At the hybrid DFT (HSE06) level, Al on In's site with added F near the interface of amorphous HfO2 on amorphous In2O3 (0.3 Å into the amorphous In2O3 from interface 1) (remark: one site in one model; the passivant doesn't stay bonded at the defect; includes a wider rearrangement of the stack; its depth differs with its charge; not checked against measurements) shows a F binding energy relative to interstitial F 5.8 Å into a-In2O3, positive if bound, E_F at the VBM of a-In2O3 of 1.29 eV.